Within PET-OMAD-S (machine-learned potential), the (110) surface of Ta2NbIr (Fm-3m) (9.0 Å film) is found to have a surface formation energy of 2.49 J/m². Within PBE, the (11-20) face of rhombohedral PdCoOSe (R3m) (t_film = 6.3 Å) is found to have a surface formation energy of 0.54 J/m². Within PBE, the (001) face of perovskite cadmium metastannate (t_film = 8.3 Å) is found to have a surface formation energy of 1.03 J/m². Within LDA, the (110) face of cubic lanthanum trihydride (t_film = 7.9 Å) (remark: doubtful: it includes the strain energy of another functional's geometry) is found to have a surface formation energy of 0.93 J/m².